formula; symmetry; theory; remark; result
Ca3S2Te; P-3m1, No. 164; HSE06 with spin–orbit coupling; -; "intrinsic σ/τ along the a axis at 900 K 0.00019 ×10¹⁸ per Ω m s; c-axis electrical conductivity per relaxation time σ/τ of the undoped material at 900 K 0.00010 ×10¹⁸ per Ω m s"
HfTiSe4; P2/m; r²SCAN with spin–orbit coupling; The undoped crystal's own electrons and holes change the coefficient by 10 μV/K or more up to 10¹⁹ per cm³ at 300 K, up to 10²⁰ at 600 K and up to 10²⁰ at 900 K, and the second set's often at heavier doping and lower temperature too. Those values hang on the overlap, and on giving electrons and holes the same relaxation time. r2SCAN can close a real gap. HSE06 gives these bands a gap of 0.27 eV; "intrinsic electrical conductivity in the most conductive direction divided by the relaxation time at 300 K 7.0 ×10¹⁸ per Ω m s; intrinsic electrical conductivity in the most conductive direction divided by the relaxation time at 600 K 14 ×10¹⁸ per Ω m s; intrinsic electrical conductivity in the most conductive direction divided by the relaxation time at 900 K 23 ×10¹⁸ per Ω m s; electrical conductivity divided by relaxation time (undoped, second-best conducting axis, 300 K) 6.1 ×10¹⁸ per Ω m s; electrical conductivity divided by relaxation time (undoped, second-best conducting axis, 600 K) 12 ×10¹⁸ per Ω m s; electrical conductivity divided by relaxation time (undoped, second-best conducting axis, 900 K) 20 ×10¹⁸ per Ω m s"
digallium pentatelluride; Cmc21, No. 36; r²SCAN with spin–orbit coupling; The undoped crystal's own electrons and holes change the coefficient by 10 μV/K or more up to 10¹⁹ per cm³ at 900 K, and the second set's often at heavier doping and lower temperature too. Those values hang on the gap, and on giving electrons and holes the same relaxation time. r2SCAN usually makes a gap too narrow. HSE06 gives these bands a gap of 1.12 eV; "intrinsic σ/τ at 600 K 0.0026 ×10¹⁸ per Ω m s; intrinsic σ/τ at 900 K 0.076 ×10¹⁸ per Ω m s"
La3O3Sb; C2/m, No. 12; r²SCAN with spin–orbit coupling; The undoped crystal's own electrons and holes change the coefficient by 10 μV/K or more up to 10¹⁸ per cm³ at 900 K, and the second set's often at heavier doping and lower temperature too. Those values hang on the gap, and on giving electrons and holes the same relaxation time. r2SCAN usually makes a gap too narrow. HSE06 gives these bands a gap of 1.26 eV; "intrinsic electrical conductivity in the most conductive direction divided by the relaxation time at 600 K 0.0035 ×10¹⁸ per Ω m s; intrinsic electrical conductivity in the most conductive direction divided by the relaxation time at 900 K 0.16 ×10¹⁸ per Ω m s; electrical conductivity divided by relaxation time (undoped, second-best conducting axis, 600 K) 0.00055 ×10¹⁸ per Ω m s; electrical conductivity divided by relaxation time (undoped, second-best conducting axis, 900 K) 0.016 ×10¹⁸ per Ω m s; undoped σ/τ along the least conducting axis at 600 K 0.00033 ×10¹⁸ per Ω m s; undoped σ/τ along the least conducting axis at 900 K 0.011 ×10¹⁸ per Ω m s"
B4MoY; Pbam, No. 55; r²SCAN with spin–orbit coupling; The undoped crystal's own electrons and holes change the coefficient by 10 μV/K or more up to 10¹⁸ per cm³ at 300 K, up to 10¹⁹ at 600 K and up to 10²⁰ at 900 K, and the second set's often at heavier doping and lower temperature too. Those values, of which some even have their sign reversed, hang on the gap, and on giving electrons and holes the same relaxation time. r2SCAN usually makes a gap too narrow. HSE06 gives these bands a gap of 0.54 eV; "intrinsic σ/τ at 300 K 0.011 ×10¹⁸ per Ω m s; intrinsic σ/τ at 600 K 0.75 ×10¹⁸ per Ω m s; intrinsic σ/τ at 900 K 3.6 ×10¹⁸ per Ω m s"
Ag6TaVS8; P-4m2; r²SCAN with spin–orbit coupling; The undoped crystal's own electrons and holes change the coefficient by 10 μV/K or more up to 10¹⁸ per cm³ at 900 K, and the second set's often at heavier doping and lower temperature too. Those values hang on the gap, and on giving electrons and holes the same relaxation time. r2SCAN usually makes a gap too narrow. HSE06 gives these bands a gap of 1.84 eV; "intrinsic σ/τ at 600 K 0.0010 ×10¹⁸ per Ω m s; intrinsic σ/τ at 900 K 0.042 ×10¹⁸ per Ω m s"
AsInS3; Cmc21, No. 36; HSE06 with spin–orbit coupling; -; intrinsic σ/τ at 900 K 0.0012 ×10¹⁸ per Ω m s
BCa2N3Sr; P4/mmm, No. 123; r²SCAN with spin–orbit coupling; The undoped crystal's own electrons and holes change the coefficient by 10 μV/K or more up to 10¹⁹ per cm³ at 600 K and up to 10¹⁹ at 900 K, and the second set's often at heavier doping and lower temperature too. Those values, of which some even have their sign reversed, hang on the gap, and on giving electrons and holes the same relaxation time. r2SCAN usually makes a gap too narrow. HSE06 gives these bands a gap of 0.87 eV; "intrinsic σ/τ at 300 K 0.00027 ×10¹⁸ per Ω m s; intrinsic σ/τ at 600 K 0.063 ×10¹⁸ per Ω m s; intrinsic σ/τ at 900 K 0.47 ×10¹⁸ per Ω m s"
Cs2Te3; Cmc21, No. 36; HSE06 with spin–orbit coupling; -; "intrinsic σ/τ at 600 K 0.00043 ×10¹⁸ per Ω m s; intrinsic σ/τ at 900 K 0.023 ×10¹⁸ per Ω m s"
β-PrZnPO; R-3m; r²SCAN with spin–orbit coupling; -; intrinsic σ/τ at 900 K 0.0017 ×10¹⁸ per Ω m s
ordered Mg0.25Cd0.75Te; Amm2, No. 38; r²SCAN with spin–orbit coupling; -; "intrinsic σ/τ along the a axis at 900 K 0.0013 ×10¹⁸ per Ω m s; relaxation-time-normalized electrical conductivity of the undoped crystal parallel to the b axis at 900 K 0.0012 ×10¹⁸ per Ω m s; c-axis electrical conductivity per relaxation time σ/τ of the undoped material at 900 K 0.0012 ×10¹⁸ per Ω m s"
Ba2GeTe2Se2; P21/m; r²SCAN with spin–orbit coupling; The undoped crystal's own electrons and holes change the coefficient by 10 μV/K or more up to 10¹⁸ per cm³ at 900 K, and the second set's often at heavier doping and lower temperature too. Those values hang on the gap, and on giving electrons and holes the same relaxation time. r2SCAN usually makes a gap too narrow. HSE06 gives these bands a gap of 1.42 eV; "intrinsic electrical conductivity in the most conductive direction divided by the relaxation time at 600 K 0.00039 ×10¹⁸ per Ω m s; intrinsic electrical conductivity in the most conductive direction divided by the relaxation time at 900 K 0.018 ×10¹⁸ per Ω m s; electrical conductivity divided by relaxation time (undoped, second-best conducting axis, 600 K) 0.00039 ×10¹⁸ per Ω m s; electrical conductivity divided by relaxation time (undoped, second-best conducting axis, 900 K) 0.017 ×10¹⁸ per Ω m s; undoped σ/τ along the least conducting axis at 600 K 9e-05 ×10¹⁸ per Ω m s; undoped σ/τ along the least conducting axis at 900 K 0.0040 ×10¹⁸ per Ω m s"
AsMgPSn; Cc, No. 9; HSE06 with spin–orbit coupling; -; intrinsic σ/τ at 900 K 0.00011 ×10¹⁸ per Ω m s
Ba2Ca2P2Se; I4/mmm, No. 139; HSE06 with spin–orbit coupling; -; "intrinsic σ/τ along the a axis at 600 K 0.00043 ×10¹⁸ per Ω m s; intrinsic σ/τ along the a axis at 900 K 0.019 ×10¹⁸ per Ω m s; c-axis electrical conductivity per relaxation time σ/τ of the undoped material at 600 K 0.00036 ×10¹⁸ per Ω m s; c-axis electrical conductivity per relaxation time σ/τ of the undoped material at 900 K 0.012 ×10¹⁸ per Ω m s"
chalcopyrite-type zinc tin antimonide; -; r²SCAN with spin–orbit coupling; The undoped crystal's own electrons and holes change the coefficient by 10 μV/K or more up to 10¹⁸ per cm³ at 300 K, up to 10¹⁹ at 600 K and up to 10²⁰ at 900 K, and the second set's often at heavier doping and lower temperature too. Those values, of which some even have their sign reversed, hang on the gap, and on giving electrons and holes the same relaxation time. r2SCAN usually makes a gap too narrow; "intrinsic σ/τ at 300 K 0.18 ×10¹⁸ per Ω m s; intrinsic σ/τ at 600 K 0.93 ×10¹⁸ per Ω m s; intrinsic σ/τ at 900 K 2.9 ×10¹⁸ per Ω m s"
orthorhombic SiP2; Pbam; r²SCAN with spin–orbit coupling; -; "intrinsic σ/τ along the a axis at 900 K 0.0010 ×10¹⁸ per Ω m s; relaxation-time-normalized electrical conductivity of the undoped crystal parallel to the b axis at 900 K 0.00086 ×10¹⁸ per Ω m s; c-axis electrical conductivity per relaxation time σ/τ of the undoped material at 900 K 0.0059 ×10¹⁸ per Ω m s"
Ag2BeS4Sn; I-42m, No. 121; r²SCAN with spin–orbit coupling; The undoped crystal's own electrons and holes change the coefficient by 10 μV/K or more up to 10¹⁹ per cm³ at 900 K, and the second set's often at heavier doping and lower temperature too. Those values, of which some even have their sign reversed, hang on the gap, and on giving electrons and holes the same relaxation time. r2SCAN usually makes a gap too narrow. HSE06 gives these bands a gap of 1.45 eV; "intrinsic σ/τ at 600 K 0.0033 ×10¹⁸ per Ω m s; intrinsic σ/τ at 900 K 0.078 ×10¹⁸ per Ω m s"
Hg2MgTe3; Cmc21, No. 36; r²SCAN with spin–orbit coupling; The undoped crystal's own electrons and holes change the coefficient by 10 μV/K or more up to 10¹⁸ per cm³ at 600 K and up to 10¹⁹ at 900 K, and the second set's often at heavier doping and lower temperature too. Those values, of which some even have their sign reversed, hang on the gap, and on giving electrons and holes the same relaxation time. r2SCAN usually makes a gap too narrow. HSE06 gives these bands a gap of 0.83 eV; "intrinsic σ/τ along the a axis at 300 K 3.1e-05 ×10¹⁸ per Ω m s; intrinsic σ/τ along the a axis at 600 K 0.016 ×10¹⁸ per Ω m s; intrinsic σ/τ along the a axis at 900 K 0.16 ×10¹⁸ per Ω m s; relaxation-time-normalized electrical conductivity of the undoped crystal parallel to the b axis at 300 K 3.2e-05 ×10¹⁸ per Ω m s; relaxation-time-normalized electrical conductivity of the undoped crystal parallel to the b axis at 600 K 0.016 ×10¹⁸ per Ω m s; relaxation-time-normalized electrical conductivity of the undoped crystal parallel to the b axis at 900 K 0.16 ×10¹⁸ per Ω m s"
AlC3Nb4 MAX phase; -; r²SCAN with spin–orbit coupling; The undoped crystal's own electrons and holes change the coefficient by 10 μV/K or more up to 10²¹ per cm³ at 300 K, up to 10²¹ at 600 K and up to 10²¹ at 900 K, and the second set's often at heavier doping and lower temperature too. Those values, of which some even have their sign reversed, hang on the overlap, and on giving electrons and holes the same relaxation time. r2SCAN can close a real gap. HSE06 gives these bands no gap; "intrinsic σ/τ at 300 K 190 ×10¹⁸ per Ω m s; intrinsic σ/τ at 600 K 190 ×10¹⁸ per Ω m s; intrinsic σ/τ at 900 K 190 ×10¹⁸ per Ω m s"
TiNiGe; Pnma; r²SCAN with spin–orbit coupling; The undoped crystal's own electrons and holes change the coefficient by 10 μV/K or more up to 10²¹ per cm³ at 300 K, up to 10²¹ at 600 K and up to 10²¹ at 900 K, and the second set's often at heavier doping and lower temperature too. Those values, of which some even have their sign reversed, hang on the overlap, and on giving electrons and holes the same relaxation time. HSE06 gives these bands no gap; "intrinsic σ/τ along the a axis at 300 K 11 ×10¹⁸ per Ω m s; intrinsic σ/τ along the a axis at 600 K 13 ×10¹⁸ per Ω m s; intrinsic σ/τ along the a axis at 900 K 18 ×10¹⁸ per Ω m s; relaxation-time-normalized electrical conductivity of the undoped crystal parallel to the b axis at 300 K 28 ×10¹⁸ per Ω m s; relaxation-time-normalized electrical conductivity of the undoped crystal parallel to the b axis at 600 K 34 ×10¹⁸ per Ω m s; relaxation-time-normalized electrical conductivity of the undoped crystal parallel to the b axis at 900 K 42 ×10¹⁸ per Ω m s"
Li6Nb2O7; P-1, No. 2; r²SCAN with spin–orbit coupling; The undoped crystal's own electrons and holes change the coefficient by 10 μV/K or more up to 10¹⁹ per cm³ at 600 K and up to 10²⁰ at 900 K, and the second set's often at heavier doping and lower temperature too. Those values hang on the gap, and on giving electrons and holes the same relaxation time. r2SCAN usually makes a gap too narrow. HSE06 gives these bands a gap of 1.28 eV; "intrinsic electrical conductivity in the most conductive direction divided by the relaxation time at 300 K 0.0018 ×10¹⁸ per Ω m s; intrinsic electrical conductivity in the most conductive direction divided by the relaxation time at 600 K 0.30 ×10¹⁸ per Ω m s; intrinsic electrical conductivity in the most conductive direction divided by the relaxation time at 900 K 2.1 ×10¹⁸ per Ω m s; electrical conductivity divided by relaxation time (undoped, second-best conducting axis, 300 K) 0.00063 ×10¹⁸ per Ω m s; electrical conductivity divided by relaxation time (undoped, second-best conducting axis, 600 K) 0.10 ×10¹⁸ per Ω m s; electrical conductivity divided by relaxation time (undoped, second-best conducting axis, 900 K) 0.64 ×10¹⁸ per Ω m s"
Hf3N6P; Cmc21, No. 36; r²SCAN with spin–orbit coupling; The undoped crystal's own electrons and holes change the coefficient by 10 μV/K or more up to 10²¹ per cm³ at 300 K, up to 10²¹ at 600 K and up to 10²¹ at 900 K, and the second set's often at heavier doping and lower temperature too. Those values, of which some even have their sign reversed, hang on the overlap, and on giving electrons and holes the same relaxation time. r2SCAN can close a real gap. HSE06 gives these bands no gap; "c-axis electrical conductivity per relaxation time σ/τ of the undoped material at 300 K 390 ×10¹⁸ per Ω m s; c-axis electrical conductivity per relaxation time σ/τ of the undoped material at 600 K 390 ×10¹⁸ per Ω m s; c-axis electrical conductivity per relaxation time σ/τ of the undoped material at 900 K 390 ×10¹⁸ per Ω m s"
CaGeMg; Pnma, No. 62; HSE06 with spin–orbit coupling; -; "intrinsic σ/τ at 300 K 0.011 ×10¹⁸ per Ω m s; intrinsic σ/τ at 600 K 0.38 ×10¹⁸ per Ω m s; intrinsic σ/τ at 900 K 1.6 ×10¹⁸ per Ω m s"
yttrium pentaphosphide; P21/m, No. 11; r²SCAN with spin–orbit coupling; The undoped crystal's own electrons and holes change the coefficient by 10 μV/K or more up to 10¹⁹ per cm³ at 600 K and up to 10²⁰ at 900 K, and the second set's often at heavier doping and lower temperature too. Those values, of which some even have their sign reversed, hang on the gap, and on giving electrons and holes the same relaxation time. r2SCAN usually makes a gap too narrow. HSE06 gives these bands a gap of 0.70 eV; "intrinsic σ/τ at 300 K 0.0024 ×10¹⁸ per Ω m s; intrinsic σ/τ at 600 K 0.16 ×10¹⁸ per Ω m s; intrinsic σ/τ at 900 K 0.86 ×10¹⁸ per Ω m s"